Computed values

* bare W(110) surface, reaction Mo(NMe2)4 → Mo(NMe2)3* + NMe2* (Mo(NMe2)4 = tetrakis(dimethylamido)molybdenum) at a full inhibitor layer of acetic acid (bound by AcOH → C2H3O2* + ½ H2; 7.4 per nm²), 1.48 nm² cell, gas at 10 Pa: transition-state theory on r2SCAN+rVV10 (remark: not checked against measurements; from a constrained structure, not a true saddle; the inhibitors move aside, over an unknown barrier; with estimated vibrations) base-10 logarithm of the Arrhenius A factor for reaction from the adsorbed precursor state in s⁻¹ at 250 °C 8.6, log10(k/s⁻¹) from the adsorbed state at 250 °C -65.3
* bare Ru(0001) surface, reaction [C8H10N]* + Ru(EtCp)2 → EtCp* + [C8H10N]Ru(EtCp)* (Ru(EtCp)2 = bis(ethylcyclopentadienyl)ruthenium) at a full inhibitor layer of N,N-dimethylaniline (bound by PhNMe2 → C8H10N* + ½ H2; 1.9 per nm²), 1.57 nm² cell, gas at 10 Pa: transition-state theory on r2SCAN+rVV10 (remark: not checked against measurements; a structure isn't fully relaxed; from a constrained structure, not a true saddle; with estimated vibrations) base-10 logarithm of the Arrhenius A factor for reaction from the adsorbed precursor state in s⁻¹ at 250 °C 12.8, log10(k/s⁻¹) from the adsorbed state at 250 °C -49.5
* amorphous SiO2 with 4.1 OH per nm², reaction O-H* + MoOF4 → O-MoOF3* + HF at a full inhibitor layer of (dimethylamino)trimethylsilane (bound by SiMe3(NMe2) + H* → SiC3H9* + C2H7N; 2.8 per nm²), 1.45 nm² cell, gas at 10 Pa: transition-state theory on r2SCAN+rVV10 (remark: not checked against measurements; an unconfirmed saddle; one patch of a glass that a learned potential made; the slab has a lower form; with estimated vibrations) base-10 logarithm of the Arrhenius A factor for reaction from the adsorbed precursor state in s⁻¹ at 400 °C 10.8, log10(k/s⁻¹) from the adsorbed state at 400 °C 1.2